Na3Bi2SbTe6 (C2/m)
functional: DFT-r2SCAN
⟨ε∞⟩: 12.49
static refractive index n(0) averaged over directions: 3.534